Computed values

Compound; Symmetry; Case; Method; Density of states within about 0.4 eV of the Fermi energy [states/eV per atom]
Sc5PtNi4; P4/mmm; neutral Pt-on-Sc antisite (site 2 of 3), 40-atom cell; r²SCAN; 0.612